DFT results

Formula	Space group	Case	Theory	Remark	Electrical resistivity at 300 K [micro-ohm cm]
HfTaAl	#46	with the lattice vectors of HfTaGa	DFT-r2SCAN	-	49.2
Pd6Ag2B	#225	-	DFT-r2SCAN	-	2.9
Ti4Al3	I4/mmm	-	DFT-PBEsol	-	69.6
RhCu3	#187	-	DFT-r2SCAN	-	8.4
K2HfNbO6	Fm-3m	-	DFT-r2SCAN	doubtful	43.5
IrCu	#141	-	DFT-r2SCAN	-	18.9
CaY3	#123	-	DFT-PBEsol	-	68.5
Be5Hf	#191	-	DFT-r2SCAN	-	27.1
WCu2	#191	with the lattice vectors of TiCu2	DFT-r2SCAN	doubtful	31.3
ZrPdGeSi	#31	with the lattice vectors of ZrNiGeSi	DFT-PBEsol	-	56.3
NbTiN2	#26	with the lattice vectors of NbMoN2	DFT-PBEsol	-	36.1
YLaIrZn	#216	-	DFT-PBEsol	-	30.0
RhPdZnAl	#99	with the lattice vectors of RhPdZnGa	DFT-r2SCAN	-	7.4
B2 LuZn	-	-	DFT-r2SCAN	-	19.8
Ti2Zr4N3	#8	with the lattice vectors of Ti2Nb4N3	DFT-PBEsol	-	90.4
Ti4CN2	#139	-	DFT-r2SCAN	-	39.5
ScPd2Cu	#139	-	DFT-PBEsol	-	7.3
HfTi2MoN4	#156	-	DFT-PBEsol	-	73.2
ScAl2	#194	-	DFT-PBEsol	-	18.8
Mo4Al	I4/m	-	DFT-r2SCAN	-	29.0
HfTaZn	#46	-	DFT-PBEsol	-	47.1
Nb4InSiC2	#187	with the lattice vectors of Nb4InGaC2	DFT-PBEsol	-	29.7
BaPdAgZn	#160	-	DFT-PBEsol	-	17.1
TiCoAl	#107	-0.5% [001] uniaxial strain	DFT-r2SCAN	-	49.7